Simulation summary

4H-carborundum, substitutional sulfur impurity at the carbon site (S_C), global-minimum configuration found for each charge state; DFT-r2SCAN (remark: not checked against measurements); V_rel (q = 0): 11.2 Å3; strain derivative of the formation energy in charge state 0 under tensile biaxial strain in the (001) plane: -315 meV/%; strain derivative of the defect formation energy for uniaxial stress along [100] (tensile strain positive), charge state 0, minimum over defect orientations: -140 meV/%; strain derivative of the defect formation energy for uniaxial stress along [100] (tensile strain positive), charge state 0, maximum over defect orientations: -98 meV/%
monoclinic hafnium(IV) oxide, substitutional copper impurity at the hafnium site (Cu_Hf), each chemical potential set to the energy per atom of the pure element; rev-vdW-DF2 with HSE06 band edges (remark: not checked against measurements); defect formation energy at mid-gap: 9.27 eV; energetically most favorable charge state, Fermi level halfway between VBM and CBM: -2 e
the gas-phase protolysis TaF5 + H2O2 → Ta(OOH)F4 + HF; transition-state theory with Eckart tunneling on CCSD(T)//ωB97X-D3(BJ) (remark: the same calculation in ωB97M-V missed its lab check on rates; its basis overbinds saddles with such heavy atoms, so the barrier is probably too low); log10 of the bimolecular rate constant in cm³/(molecule·s) at 100 °C (high-pressure limit): -16.0; log10 of the bimolecular rate constant in cm³/(molecule·s) at 200 °C (high-pressure limit): -15.5; log10 of the bimolecular rate constant in cm³/(molecule·s) at 300 °C (high-pressure limit): -15.2; log10 of the bimolecular rate constant in cm³/(molecule·s) at 400 °C (high-pressure limit): -14.9
asymmetric 26.5° grain boundary (7 -12 4)/(-13 -6 2) (Σ19) in L12 Al3Sc; DFT-r2SCAN (remark: a lower structure may exist; may depend on the cell's size); ΔV/A: 0.49 Å; shortest Al-Al contact: 2.45 Å; minimum Al-Sc internuclear distance: 2.60 Å; shortest Sc-Sc contact: 3.21 Å
Li-In co-doped wurtzite ZnO with 8.33% Li and 8.33% In on the cation sites, zero stress, one Zn40Li4In4O48 SQS supercell, coherent switching path through the planar layered-hexagonal structure; DFT-PBEsol (remark: not checked against measurements); energy barrier for polarization reversal: 78.7 meV per formula unit; ΔE between final and initial polarization states, E_final − E_initial, with dopants kept on their original sites: 0.8 meV per formula unit; P_s along c (ΔP/2): 79.9 μC/cm2
amorphous SiO2 with 4.1 OH per nm², band of the C-C stretch of CH bonded to two C and Hf (mixed with the skeletal bend at Hf bonded to five C, two N and O; the lower in wavenumber of 2 such; one mode per cell) at the reacting site before the step O-H* + O-Hf(C5H5)(NMe2)2* → (O)2Hf(C5H5)(NMe2)* + HNMe2 (earlier: HfCp(NMe2)3 binds at O-H and loses NMe2 as HNMe2), 1.5 nm² cell; DFT-PBEsol (remark: such values missed their lab check in r2SCAN+rVV10; one small patch, and a learned potential made the glass); harmonic wavenumber: 1135 cm⁻¹
ZrCl4 adsorbate on a substrate-free WS2 monolayer, non-dissociative adsorption, θ = 0.72 nm⁻²; r2SCAN+rVV10; surface deformation energy: 0.00 eV; molecular deformation energy on adsorption: 0.01 eV; ΔE_int of the deformed adsorbate and slab: -0.45 eV; ΔE_c,nl on adsorption (nonlocal dispersion term): -0.34 eV; zero-point energy change upon adsorption (ΔZPE): 0.01 eV; highest harmonic vibrational frequency of the adsorbate: 421 cm⁻¹
gas-phase dissociative ionization e⁻ + Nb(OEt)4 → Nb(OEt)3⁺ + OEt + 2 e⁻; PBE0-D3(BJ)//ωB97X-D3(BJ) (remark: not checked against measurements; a structure keeps a stray imaginary mode); thermodynamic threshold (T = 0 K): 9.22 eV